Simulation summary

Ac3Os (P6322) by linear response in r²SCAN -> e-ph coupling parameter λ from the r²SCAN meta-GGA 0.47